Simulation summary

Crystal & Symmetry & Functional & Remark & Result \\
\hline
NaAgO & I4/mmm & r²SCAN & - & DOS effective mass m$_d$* of the conduction band 0.66 m_e; 300 K effective density of conduction-band states N$_C$ 1.4e+19 cm^-3; energy difference between the first and second conduction bands 1.40 eV; hole effective mass 4.6 m_e; valence-band density-of-states effective mass 4.1 m_e; VB effective density of states at 300 K 2.1e+20 cm^-3 \\
Cs$_2$AgCeCl$_6$ & No. 225 & r2SCAN+U & - & energy offset ΔE to the next same-spin valence band 1.03 eV; E$_{VBM}$ − E$_{VBM}$(opposite spin) 1.00 eV \\
Ba$_2$PrPaO$_6$ & No. 14 & r2SCAN shifted to the HSE06 gap & - & refractive index (589 nm, nearly ⊥ ab plane) 1.96; refractive index along the b axis at 589 nm 1.96; real part of the refractive index at 589 nm with the electric field 3° off the a axis 1.98 \\
MnSbF$_4$ & No. 141 & r2SCAN+U & - & Mn–F nearest-neighbor distance 2.06 Å; Sb–F nearest-neighbor distance 2.21 Å \\
Ni$_8$ZnSi$_2$ & No. 12 & r²SCAN & - & interband part of Im ε(ω) at a photon energy of 3 eV 8.8; interband part of Im ε(ω) at a photon energy of 5 eV 7.2 \\
Rb$_2$FeCl$_4$ & No. 139 & r2SCAN+U+rVV10 & - & DOS effective mass m$_d$* of the conduction band 5.0 m_e; 300 K effective density of conduction-band states N$_C$ 2.8e+20 cm^-3; energy separation to the next conduction band of the same spin 0.01 eV; hole effective mass 5.4 m_e; valence-band density-of-states effective mass 6.6 m_e; VB effective density of states at 300 K 4.3e+20 cm^-3 \\
KAl$_5$S$_8$ & No. 12 & r²SCAN & - & energy separation between the two highest valence bands 0.00 eV \\
NaHgAsO$_4$ & No. 63 & r²SCAN & - & mean Bader basin volume V$_{Bader}$ of Na 8.1 Å³; mean Bader basin volume V$_{Bader}$ of Hg 20.1 Å³; mean Bader basin volume V$_{Bader}$ of As 7.7 Å³; mean Bader basin volume V$_{Bader}$ of O 15.2 Å³ \\
C12H12CuN10O2 & P21/c & HSE & - & magnitude of the largest Cu magnetic moment within atomic spheres 0.74 Bohr magnetons \\
La$_3$Cu$_2$Sn$_4$ & No. 12 & r²SCAN & - & mean ε2 over 800–2500 nm (interband only, no Drude term) 27 \\
Tl3Bi3UTe8 & #166 & r2SCAN+rVV10 & - & ΔE$_{hull}$ 37 meV per atom; crystal binding energy relative to isolated atoms 3.16 eV atom⁻¹; calculated density 7.57 g/cm3 \\
BaBS$_3$ & No. 1 & r2SCAN + SOC & - & energy separation of the spin-split valence bands 0.00 meV; spin splitting of the conduction band 0.00 meV \\
Ca2AgGe & P4/mmm & r²SCAN & - & principal component of the electric field gradient at the germanium site 10.7 ×10²¹ V/m²; η of the EFG at Ge 0.00; unsigned quadrupole coupling constant (QCC) of Ge 50.9 MHz; highest Ge NQR frequency 8.48 MHz \\
BaRu$_2$C$_2$ & No. 70 & r²SCAN & - & mean Bader basin volume V$_{Bader}$ of Ba 21.7 Å³; mean Bader basin volume V$_{Bader}$ of Ru 15.0 Å³; mean Bader basin volume V$_{Bader}$ of C 11.1 Å³ \\
UIBr$_6$ & No. 12 & r2SCAN+rVV10 shifted to the HSE06 gap & - & static index of refraction (electronic only) 2.07; optical permittivity ε$_{opt}$ 4.29; index of refraction n for 589 nm light 2.25; long-wavelength Δn 0.532; birefringence Δn at 589 nm 0.679; direct absorption onset at α = 1 μm⁻¹ 2.54 eV \\
Ba20Ta8O39 & C2 & r²SCAN & metallic, and in good metals electrons carry most of the heat & bulk-to-shear modulus ratio 2.21; longitudinal wave speed c$_L$ 4.67 km s⁻¹; shear wave velocity 2.48 km s⁻¹; average sound speed v$_{avg}$ 2.77 km s⁻¹; Debye temperature 321 K; lower limit of lattice thermal conductivity 0.81 W/m·K \\
C$_{15}$H$_{12}$F$_2$N$_4$O & No. 2 & r2SCAN+rVV10 shifted to the HSE06 gap & - & index of refraction at 31° to the b-axis for a wavelength of 589 nm 1.55; refractive index at 589 nm nearly parallel to a* 1.98; n at 589 nm along the indicatrix axis 31° from the crystallographic c axis 2.32 \\
NaFeTiS$_3$ & No. 11 & r²SCAN & - & number of 3d electrons per iron atom in filled states 6.5; DOS-weighted average of E − E$_{VBM}$ over occupied Fe 3d states -3.00 eV; number of 3d electrons per titanium atom in filled states 2.7; DOS-weighted average of E − E$_{VBM}$ over occupied Ti 3d states -2.72 eV; number of 3p electrons per sulfur atom in filled states 4.8; DOS-weighted average of E − E$_{VBM}$ over occupied S 3p states -3.59 eV \\
MgAl2O4 & R3m & r2SCAN shifted to the HSE06 gap & - & direct absorption onset at α = 1 μm⁻¹ 6.70 eV; calculated optical absorption onset relative to E$_g$ 0.45 eV; direct absorption onset at α = 10 μm⁻¹ 7.65 eV; direct optical absorption coefficient α at λ = 589 nm 0.00 per μm; ideal solar conversion efficiency of a 0.5 micron thick PV cell without phonon-assisted absorption 0.0 % \\
Mg$_6$Ga$_2$Al & No. 12 & r²SCAN & - & electronic DOS at the Fermi energy 0.36 per eV per atom \\
C$_3$H$_9$F$_6$N$_3$O$_2$V$_2$ & No. 17 & r2SCAN+U+rVV10 & - & mean Bader effective charge Q$_B$ of V 2.22 e; mean Bader effective charge Q$_B$ of C 0.64 e; mean Bader effective charge Q$_B$ of O -0.84 e; mean Bader effective charge Q$_B$ of N -1.29 e; mean Bader effective charge Q$_B$ of H 0.41 e; mean Bader effective charge Q$_B$ of F -0.75 e \\
SrPd$_4$In$_2$Al & No. 166 & r²SCAN & - & Pd–Al nearest-neighbor distance 2.45 Å; Pd–In nearest-neighbor distance 2.65 Å; Sr–Pd nearest-neighbor distance 3.32 Å \\
Ba$_2$SrAl$_2$As$_4$ & No. 12 & r2SCAN+rVV10 & - & Al–As nearest-neighbor distance 2.40 Å; Sr–As nearest-neighbor distance 3.08 Å; Ba–As nearest-neighbor distance 3.29 Å \\
Ni2In-type barium fluoride & - & r²SCAN & - & energy separation between the two highest valence bands 0.23 eV \\